Computed values

According to DFT-r2SCAN, the (001) surface of PtTi4S8 (C2/m) (ending in 2 S over 2 Ti and, on the other side, ending in 2 S over PtTi2) has a mean surface energy of 0.56 J/m² and a mean tensile surface stress averaged over directions of 0.9 N/m.

According to DFT-r2SCAN, the (001) surface of YNiGe (Pnma) (ending in NiGe over NiGe) has a work function of 4.7 eV.

At the DFT-HSE06 level, the (001) surface of CuInMg2S4 (I-42m) (top layer a half-occupied layer of CuIn, then 2 S, from the bulk band edges) shows an ionization energy of 5.4 eV.

According to DFT-r2SCAN, the (10-11) surface of Al8Ca3Sr (R3m) (top layer Sr, then 3 Al) has a work function of 2.9 eV.

According to DFT-r2SCAN, the (310) surface of Cu2GaO7PrSr2 (Ima2) (top layer Ga, then O) has a work function of 3.9 eV.

At the DFT-HSE06 level, a Cu vacancy in AuCuGa2O4 (P-6m2) shows a transition level above valence band (0/-1) of 0.06 eV and a transition level below conduction band (0/-1) of 1.43 eV.

According to DFT-HSE06, S on O's site next to interstitial N in monoclinic HfO2 (P21/c) (remark: S_O–N_i(+5) can rearrange into a lower defect; S_O–N_i(+5) may not be converged; S_O–N_i(+3) can rearrange into a lower defect; S_O–N_i can rearrange into a lower defect; a level of S_O–N_i may be missing) has a transition level above valence band (+5/+3) of 1.14 eV and a transition level below conduction band (+5/+3) of 4.54 eV.

At the r2SCAN with HSE06 band edges level, Er substituting for Ag in Ag2MgSSe3Si (Cm) (remark: further charges may be stable; 4f levels left out) shows a transition level above valence band (+2/0) of 1.23 eV and a transition level below conduction band (+2/0) of 0.68 eV.